DFT results

With DFT-PBEsol, we obtain for tetragonal As2BaNi2 a volume of 19 Å³/atom.